Computed values

| Crystal | Symmetry | System | Functional | Work function [eV] |
|---|---|---|---|---|
| rhombohedral ordered SnTe$_{0.5}$Se$_{0.5}$(10-11) slab | R3m, No. 160 | terminated by a half layer of Se, with Sn beneath | r2SCAN+rVV10 | 3.9 |
| TiTaO4 | Cmmm | (110) surface, ending in O over Ta | r²SCAN | 3.8 |
| triclinic Al3 Ca8(010) slab | P-1, No. 2 | terminated by a half layer of Ca$_{2}$Al, with Ca beneath | r²SCAN | 3.0 |
| triclinic Bi1 Fe1 O1 Te2(010) slab | P1, No. 1 | O-terminated, with 2 Bi beneath | r²SCAN | 4.0 |
| tetragonal Se1 Si1 Y2(101) slab | I4$_{1}$/amd, No. 141 | YSe-terminated, with YSi beneath | r²SCAN | 3.4 |
| CuNiS2 | Cmc21 | (021) surface, ending in half a plane of S over NiS | r²SCAN | 5.5 |
| tetragonal Bi4 Ca10 O3(103) slab | I4/mmm, No. 139 | terminated by a half layer of Ca, with CaO beneath | r2SCAN+rVV10 | 2.6 |
| La2RhCuZn4 | Amm2 | (001) surface, ending in La over 2 Zn and Rh | r²SCAN | 2.5 |
| orthorhombic Ru5 Si3(010) slab | Pbam, No. 55 | RuSi-terminated, with Ru beneath | r²SCAN | 4.5 |
| orthorhombic Ag1 Cu7(010) slab | Pmmm, No. 47 | terminated by 4 Cu, with Cu$_{3}$Ag beneath | r²SCAN | 4.5 |
| L12 ScIr$_{3}$(110) slab | Pm-3m, No. 221 | terminated by 2 Ir, with ScIr beneath | r²SCAN | 4.8 |
| Y2Rh3Ge5 | Ibam | (110) surface, ending in Y over 2 Ge | r²SCAN | 3.8 |
| Cu2C3S3 | P-1 | (110) surface, ending in Cu over S | r²SCAN | 5.1 |
| Ni3Ti-type TiPd$_{3}$(10-11) slab | - | terminated by 2 Pd, with TiPd$_{3}$ beneath | r²SCAN | 4.6 |
| perovskite LiNiH$_{3}$(111) slab | - | LiH$_{3}$-terminated, with Ni beneath | r²SCAN | 3.7 |
| EuRh2 | Fd-3m | (111) surface, ending in half a plane of Rh over Eu | r²SCAN | 2.5 |
| cubic strontium disilicide(210) slab | - | Si-terminated, with Si and Si beneath | r²SCAN | 3.6 |
| orthorhombic Al1 Fe1 Ga1(010) slab | Pmmm, No. 47 | terminated by a half layer of Ga, with FeAl beneath | r²SCAN | 4.8 |
| MgHf2Zn3 | P4/mmm | (101) surface, ending in MgZn over HfZn | r²SCAN | 4.0 |
| MnFeSi | P-62m | (11-21) surface, ending in Si over Fe | r²SCAN | 4.6 |
| tetragonal Ba1 Ga3 Pt1(101) slab | I4mm, No. 107 | terminated by a half layer of Ba, with Ga and Pt beneath | r²SCAN | 2.4 |
| cubic Mg1 Ni4 Y1(111) slab | F-43m, No. 216 | terminated by a half layer of Ni, with Mg beneath | r²SCAN | 3.5 |
| Nb4FeP | P4/mcc | (001) surface, ending in FeP over 4 Nb | r²SCAN | 4.3 |
| orthorhombic Cu2 Ga1 La1 O7 Sr2(310) slab | Ima2, No. 46 | Cu-terminated, with Ga beneath | r²SCAN | 3.6 |
| Zr3Ru4In | R-3m | (0001) surface, ending in half a plane of In over Ru | r²SCAN | 4.3 |
| tetragonal Ag1 Au2 Cu1 Mg2 Sc2(101) slab | P-4m2, No. 115 | terminated by a half layer of CuAg, with 2 Mg beneath | r²SCAN | 3.6 |
| orthorhombic Ga1 Nd1 Pt1(100) slab | Pnma, No. 62 | Nd-terminated, with Ga beneath | r²SCAN | 2.5 |
| Ni3Sb | Pmmn | (010) surface, ending in half a plane of NiSb over 2 Ni | r²SCAN | 4.7 |
| monoclinic Au1 Ru1 Te4(001) slab | P2/m, No. 10 | Te-terminated, with Au beneath | r2SCAN+rVV10 | 5.5 |
| tetragonal Ca1 Rh2 Sn2(101) slab | P4/nmm, No. 129 | RhSn-terminated, with RhSn and RhSn beneath | r²SCAN | 4.6 |
| cubic C1 Cr3 Ta3(111) slab | Fd-3m, No. 227 | terminated by 3 Ta, with CrC$_{3}$ beneath | r²SCAN | 4.2 |
| cubic triniobium tin(110) slab | - | terminated by a half layer of Sn, with Nb beneath | r²SCAN | 4.4 |